DFT-r2SCAN predicts that a Pb-on-Sn substitution in SnIn₂CdAs₄ (I4̄2m, tetragonal) (1 of 4 replaced) has a calculated gap between filled and empty levels of 0.000 eV.
DFT-PBEsol predicts that a Hf-on-In substitution in GaIn₂As₂Sb (I4̄m2, tetragonal) (1 of 10 replaced) has a calculated gap between filled and empty levels of 0.000 eV.
DFT-HSE06 predicts that an In-on-Ge substitution (site 1 of 3) in Sn₃Ge₃Si₁₀ (Cm, monoclinic) (1 of 6 replaced) has a calculated gap between filled and empty levels of 0.000 eV.
DFT-HSE06 predicts that an In-on-Zn substitution in ZnCd₂PbSe₄ (Cm, monoclinic) (1 of 4 replaced) has a calculated gap between filled and empty levels of 0.000 eV.
GFN1-xTB (tight binding) gives a Sb-on-Ge substitution (site 3 of 4) in Ge₅Si₃ (Amm2, orthorhombic) (1 of 20 replaced) a calculated gap between filled and empty levels of 0.000 eV.
DFT-PBEsol predicts that a neutral Mg vacancy in MgV2HfO6 (R3) (40-atom cell) has a calculated gap between filled and empty levels of 0.000 eV.
DFT-PBEsol predicts that a neutral Te vacancy (site 4 of 4) in Pb₈STe₇ (P1̄, triclinic) (32-site supercell) has a calculated gap between filled and empty levels of 0.109 eV.
DFT-HSE06 predicts that a neutral native O interstitial in InAgGeO₄ (I4̄, tetragonal) (28-site supercell) has a calculated gap between filled and empty levels of 0.736 eV, a net spin moment of the cell of 0.000 μB and a largest spin moment on one atom of 0.341 μB.
DFT-HSE06 predicts that a neutral native F interstitial in Tl₂FrF₇ (Cmmm, orthorhombic) (30-site supercell) has a calculated gap between filled and empty levels of 2.271 eV, a net spin moment of the cell of 1 μB and a largest spin moment on one atom of 0.734 μB.
DD-r²SCANH gives a neutral Ni-on-As antisite in NiBiAsO5 (P-1) (32-atom cell) a calculated gap between filled and empty levels of 1.715 eV, a net spin moment of the cell of 9 μB and a largest spin moment on one atom of 1.979 μB.
DFT-PBEsol gives a Si-on-Ga substitution in AlGa₄CuTe₈ (P4̄2m, tetragonal) (1 of 8 replaced) a calculated gap between filled and empty levels of 0.000 eV.
evGW@r²SCAN gives an Ir-on-Si substitution in β-cristobalite silicon(IV) oxide (I4̄2d, tetragonal) (1 of 16 replaced) a calculated gap between filled and empty levels of 5.637 eV.
revPBE0 predicts that a Rh-on-Ag substitution in chalcopyrite silver gallium ditelluride (1 of 8 replaced) has a calculated gap between filled and empty levels of 0.000 eV.
DFT-HSE06 predicts that a Cd-on-Si substitution (site 3 of 3) in 6H-carborundum (P6₃mc, hexagonal) (1 of 24 replaced) has a calculated gap between filled and empty levels of 0.000 eV.
DFT-HSE06 gives a neutral Ga vacancy (site 2 of 3) in AlGa₃NAs₃ (Pm, monoclinic) (32-site supercell) (remark: doubtful: the moment doesn't fit the electron count, so bands are partly filled on this k-mesh) a calculated gap between filled and empty levels of 0.000 eV, a net spin moment of the cell of 0.750 μB and a largest spin moment on one atom of 0.174 μB.
DFT-PBEsol predicts that a Cd-on-Zn substitution in stannite-type CZGeSe (1 of 4 replaced) has a calculated gap between filled and empty levels of 0.000 eV.
DFT-r2SCAN predicts that Ti substituting for Ta in Ta3Al2C (P4132) (1 in 12) has a calculated gap between filled and empty levels of 0.000 eV.
DFT-HSE06 predicts that a Bi-on-Sn substitution in chalcopyrite zinc tin diarsenide (1 of 8 replaced) has a calculated gap between filled and empty levels of 0.000 eV.
DFT-PBEsol predicts that a Cl-on-Se substitution (next to 1 Ag and 3 Pt) in AgPt₂Se₄ (P2/m, monoclinic) (1 of 16 replaced) has a calculated gap between filled and empty levels of 0.000 eV.
LAK gives pilsenite (Bi₄Te₃) a calculated gap between filled and empty levels of 0.066 eV.
DFT-HSE06 gives an Ag-on-vanadium substitution in yttrium vanadate (C2/c, monoclinic) (1 of 4 replaced) a calculated gap between filled and empty levels of 1.590 eV.
DFT-HSE06 predicts that a neutral Ge vacancy (site 4 of 14) in Ge₇Si (Pm, monoclinic) (32-site supercell) has a calculated gap between filled and empty levels of 0.000 eV.
DFT-HSE06 gives ZnHg₂STe₂ (Cm, monoclinic) (remark: doubtful: the k-points may have missed a band edge, or a crossing of bands) a calculated gap between filled and empty levels of 0.091 eV.
HSE12s predicts that Sn₅Ge₈C (Cm, monoclinic) has a calculated gap between filled and empty levels of 0.000 eV.
mBEEF gives InCu₄Sb (F4̄3m, cubic) a calculated gap between filled and empty levels of 0.000 eV.
GAM predicts that a neutral native In interstitial in GaIn₄N₅ (Imm2, orthorhombic) (30-site supercell) has a calculated gap between filled and empty levels of 0.000 eV.
DFT-HSE06 gives a neutral Bi interstitial in CsMg4SbBi2 (P4/mmm) (32-atom cell) a calculated gap between filled and empty levels of 0.000 eV.
MS-B86bl gives Si substituting for P in In4PAs3 (Pm) (1 in 4) a calculated gap between filled and empty levels of 0.000 eV.
PBE0 predicts that a Bi-on-Hg substitution in stannite HgCu₂SiTe₄ (1 of 5 replaced) has a calculated gap between filled and empty levels of 1.247 eV, a net spin moment of the cell of 1 μB and a largest spin moment on one atom of 0.282 μB.
BEEF-vdW gives a neutral Cd-on-Sb antisite in RaCdSbF (P4/nmm) (32-atom cell) (remark: doubtful: the moment doesn't fit the electron count, so bands are partly filled on this k-mesh) a calculated gap between filled and empty levels of 0.000 eV.
DFT-r2SCAN predicts that a Br-on-Te substitution (next to 1 Pd, 2 Pt and 1 Se) in PdPtTe₂Se₂ (Pc, monoclinic) (1 of 8 replaced) has a calculated gap between filled and empty levels of 0.000 eV.
r²SCAN0 predicts that a Hg-on-Ag substitution (site 1 of 3) in InAg₄Y₃S₈ (C2/m, monoclinic) (1 of 8 replaced) has a calculated gap between filled and empty levels of 0.000 eV.